Computed values

- As3PSiSnZn2 (space group P1): DFT-LDA hole mass (harmonic mean over directions) 0.134 m_e